Compound	Symmetry	Case	Method	Calculated band-gap energy [eV]
Sr5MgS6	C2/m	+2.4% uniaxial strain along [010], other dimensions held	HSE06	3.53